Calculated properties

According to DFT-PBEsol, Ti-site co-substituted α-PbO$_{2}$-type TiO$_{2}$ (1 Er + 1 Ta, 8-f.u. cell) (lowest arrangement found, stress-free) (remark: the same calculation in r2SCAN+rVV10 missed its lab check; the α-PbO2-type cell is partly reconstructed; these methods wrongly put other TiO2 phases below rutile; the α-PbO2-type cell's phonons weren't tested) has a total energy with respect to the rutile phase of -73.1 meV per formula unit.
According to DFT (LDA), anatase-type TiO$_{2}$ with 1 Be on the Ti sublattice and 1 Be in interstitial positions per 16 formula units (lowest arrangement found, stress-free) (remark: the same calculation in r2SCAN+rVV10 missed its lab check; the rutile cell is partly reconstructed; the rutile cell can't hold a distortion that may lower it; these methods wrongly put other TiO2 phases below rutile) has a total energy with respect to the rutile phase of 52.9 meV per formula unit.
According to DFT (LDA), Ti-site co-substituted α-PbO$_{2}$-type TiO$_{2}$ (1 La + 1 Sb, 8-f.u. cell) (lowest arrangement found, stress-free) (remark: the same calculation in r2SCAN+rVV10 missed its lab check; the rutile cell is partly reconstructed; functionals give different forms of the rutile cell; the α-PbO2-type cell is partly reconstructed; these methods wrongly put other TiO2 phases below rutile; the α-PbO2-type cell's phonons weren't tested) has a total energy with respect to the rutile phase of -112.5 meV per formula unit.
At the DFT (LDA) level, aluminum- and vanadium-doped TiO$_{2}$ anatase (1 Al and 1 V in place of titanium in 8 formula units) (lowest arrangement found, stress-free) (remark: the same calculation in r2SCAN+rVV10 missed its lab check; these methods wrongly put other TiO2 phases below rutile) shows a total energy with respect to the rutile phase of -1.8 meV per formula unit.
At the DFT-PBEsol level, α-PbO2-type TiO2 with 2 N for O and 1 O vacancy in 8 formula units (lowest arrangement found, stress-free) (remark: the same calculation in r2SCAN+rVV10 missed its lab check; the α-PbO2-type cell is partly reconstructed; these methods wrongly put other TiO2 phases below rutile; the α-PbO2-type cell's phonons weren't tested) shows a total energy with respect to the rutile phase of -43.5 meV per formula unit.
At the DFT-PBEsol level, α-PbO$_{2}$-structured TiO$_{2}$ with 1 Ti replaced by Lu and 1 O replaced by F in a cell of 8 formula units (lowest arrangement found, stress-free) (remark: the same calculation in r2SCAN+rVV10 missed its lab check; these methods wrongly put other TiO2 phases below rutile; the α-PbO2-type cell's phonons weren't tested) shows a total energy with respect to the rutile phase of -22.5 meV per formula unit.
At the DFT-PBEsol level, brookite-phase TiO$_{2}$ with 2 aluminum substituted for titanium and 1 oxygen vacancy for every 16 formula units (one quasi-random cell, stress-free) (remark: the same calculation in r2SCAN+rVV10 missed its lab check; these methods wrongly put other TiO2 phases below rutile; the brookite cell's phonons weren't tested) shows a total energy with respect to the rutile phase of -25.8 meV per formula unit.
At the DFT-PBEsol level, (Sr, F) co-doped anatase TiO$_{2}$ (1 Sr_Ti + 2 F_O in 8 f.u.) (lowest arrangement found, stress-free) (remark: the same calculation in r2SCAN+rVV10 missed its lab check; these methods wrongly put other TiO2 phases below rutile) shows a total energy with respect to the rutile phase of -127.4 meV per formula unit.
According to DFT-PBEsol, α-PbO2-type TiO2 with 1 Ge for Ti in 8 formula units (stress-free) (remark: the same calculation in r2SCAN+rVV10 missed its lab check; these methods wrongly put other TiO2 phases below rutile; the α-PbO2-type cell's phonons weren't tested) has a total energy with respect to the rutile phase of -23.4 meV per formula unit.
According to DFT-PBEsol, TiO$_{2}$:Nd (α-PbO$_{2}$ structure, 2 Nd_Ti and 1 V_O in the 12-f.u. cell) (lowest arrangement found, stress-free) (remark: the same calculation in r2SCAN+rVV10 missed its lab check; the rutile cell is partly reconstructed; the rutile cell can't hold a distortion that may lower it; the α-PbO2-type cell is partly reconstructed; these methods wrongly put other TiO2 phases below rutile; the α-PbO2-type cell's phonons weren't tested) has a total energy with respect to the rutile phase of -100.4 meV per formula unit.
According to HSE06 on r2SCAN+rVV10 geometries, TiO$_{2}$:Zr (α-PbO$_{2}$ structure, 1 Zr_Ti in the 8-f.u. cell) (stress-free) (remark: the same calculation in r2SCAN+rVV10 missed its lab check; these methods wrongly put other TiO2 phases below rutile; the α-PbO2-type cell's phonons weren't tested) has a total energy with respect to the rutile phase of -25.0 meV per formula unit.
At the r2SCAN+rVV10 level, α-PbO2-type TiO2 with 3 Zr for Ti in 8 formula units (one quasi-random cell, stress-free) (remark: this method missed its lab check; these methods wrongly put other TiO2 phases below rutile; the α-PbO2-type cell's phonons weren't tested) shows a total energy with respect to the rutile phase of -52.2 meV per formula unit.
According to r2SCAN+rVV10, the 8-formula-unit anatase TiO$_{2}$ cell containing 1 substitutional Ba_Ti and 2 interstitial H_i (lowest arrangement found, stress-free) (remark: this method missed its lab check; the rutile cell is partly reconstructed; these methods wrongly put other TiO2 phases below rutile) has a total energy with respect to the rutile phase of -93.4 meV per formula unit.
According to DFT-PBEsol, anatase-type TiO$_{2}$ containing 1 oxygen vacancy and 2 Ti-site Gd for every 8 formula units (lowest arrangement found, stress-free) (remark: the same calculation in r2SCAN+rVV10 missed its lab check; the anatase cell is probably only metastable; the anatase cell is partly reconstructed; these methods wrongly put other TiO2 phases below rutile) has a total energy with respect to the rutile phase of -112.0 meV per formula unit.
At the DFT (LDA) level, brookite TiO2 with 4 Ga for Ti and 2 O vacancies in 8 formula units (lowest arrangement found, stress-free) (remark: the same calculation in r2SCAN+rVV10 missed its lab check; the rutile cell is probably only metastable; these methods wrongly put other TiO2 phases below rutile; the brookite cell's phonons weren't tested) shows a total energy with respect to the rutile phase of -118.1 meV per formula unit.
According to DFT (LDA), α-PbO$_{2}$-structured TiO$_{2}$ with 1 Ti replaced by Be and 2 O replaced by F in a cell of 16 formula units (lowest arrangement found, stress-free) (remark: the same calculation in r2SCAN+rVV10 missed its lab check; the rutile cell is partly reconstructed; the rutile cell can't hold a distortion that may lower it; the α-PbO2-type cell is partly reconstructed; these methods wrongly put other TiO2 phases below rutile; the α-PbO2-type cell's phonons weren't tested) has a total energy with respect to the rutile phase of -14.3 meV per formula unit.
At the DFT-PBEsol level, Ge-alloyed anatase TiO$_{2}$ with 1 Ge on the Ti sublattice per 16 formula units (stress-free) (remark: the same calculation in r2SCAN+rVV10 missed its lab check; these methods wrongly put other TiO2 phases below rutile) shows a total energy with respect to the rutile phase of -50.0 meV per formula unit.
According to HSE06 on r2SCAN+rVV10 geometries, TiO$_{2}$:Sc (α-PbO$_{2}$ structure, 2 Sc_Ti and 1 V_O in the 12-f.u. cell) (lowest arrangement found, stress-free) (remark: the same calculation in r2SCAN+rVV10 missed its lab check; the rutile cell can't hold a distortion that may lower it; these methods wrongly put other TiO2 phases below rutile; the α-PbO2-type cell's phonons weren't tested) has a total energy with respect to the rutile phase of -9.8 meV per formula unit.
At the DFT (LDA) level, TiO$_{2}$:Si (α-PbO$_{2}$ structure, 1 Si_Ti in the 16-f.u. cell) (stress-free) (remark: the same calculation in r2SCAN+rVV10 missed its lab check; these methods wrongly put other TiO2 phases below rutile; the α-PbO2-type cell's phonons weren't tested) shows a total energy with respect to the rutile phase of -23.3 meV per formula unit.
According to DFT (LDA), calcium- and tantalum-doped TiO$_{2}$ anatase (1 Ca and 2 Ta in place of titanium in 8 formula units) (lowest arrangement found, stress-free) (remark: the same calculation in r2SCAN+rVV10 missed its lab check; these methods wrongly put other TiO2 phases below rutile) has a total energy with respect to the rutile phase of -27.5 meV per formula unit.
At the DFT (LDA) level, TiO$_{2}$:Sn (α-PbO$_{2}$ structure, 7 Sn_Ti in the 8-f.u. cell) (one quasi-random cell, stress-free) (remark: the same calculation in r2SCAN+rVV10 missed its lab check; these methods wrongly put other TiO2 phases below rutile; the α-PbO2-type cell's phonons weren't tested) shows a total energy with respect to the rutile phase of 11.7 meV per formula unit.
According to DFT (LDA), anatase TiO2 with 2 Bi for Ti and 1 O vacancy in 16 formula units (lowest arrangement found, stress-free) (remark: the same calculation in r2SCAN+rVV10 missed its lab check; the rutile cell can't hold a distortion that may lower it; the anatase cell is partly reconstructed; these methods wrongly put other TiO2 phases below rutile) has a total energy with respect to the rutile phase of -28.1 meV per formula unit.
According to DFT (LDA), (La, F) co-doped anatase TiO$_{2}$ (1 La_Ti + 1 F_O in 8 f.u.) (lowest arrangement found, stress-free) (remark: the same calculation in r2SCAN+rVV10 missed its lab check; the rutile cell is partly reconstructed; these methods wrongly put other TiO2 phases below rutile) has a total energy with respect to the rutile phase of -77.5 meV per formula unit.
At the DFT-PBEsol level, Ti-site co-substituted α-PbO$_{2}$-type TiO$_{2}$ (1 Y + 1 P, 8-f.u. cell) (lowest arrangement found, stress-free) (remark: the same calculation in r2SCAN+rVV10 missed its lab check; the α-PbO2-type cell is partly reconstructed; these methods wrongly put other TiO2 phases below rutile; the α-PbO2-type cell's phonons weren't tested) shows a total energy with respect to the rutile phase of -52.6 meV per formula unit.